a mean-field microkinetic model on r²SCAN+rVV10//rev-vdW-DF2 (worse than guessing on published processes) gives thermal ALD of Ir on Ir(111) from IrCl3, then CH3CH(CH3)OH (doses: 10 Pa for 2 s then 100 Pa for 10 s, with 5 s purges) (remark: this model missed its lab check; unlimited, CVD-like growth from an endless supply of gas, with solid C favoured) a net Ir growth per cycle (400 °C) of 82 atoms/nm².